Calculated properties

At the r2SCAN level, YAlTeO₆ [P312] shows a formation energy of -2.60 eV/atom.

According to Slack's formula on r2SCAN's elastic constants, Be₅Si₂N₆ [Pmma] has a κ_lat at 300 K from Slack's equation of 57.2 W/m-K.